DFT results

V12Pt3Ga [Pmmm]
functional: r2SCAN
net magnetic moment μ: 0.0 μB/atom